Calculated properties

Within LDA+U, CdZn3Se3Te (space group Pmm2) is found to have an effective mass of electrons of 0.07 m₀.
Within LDA, rhombohedral AuSiAs (space group R3m) is found to have an effective mass of electrons of 0.16 m₀.
tetragonal RbMg4P2As (space group P4/mmm) was studied in r²SCAN, where its effective mass of electrons equals 0.38 m₀.
trigonal Hf2SnS2Se4 (space group P3m1) was studied in r²SCAN+D3(BJ), where its effective mass of electrons equals 0.46 m₀.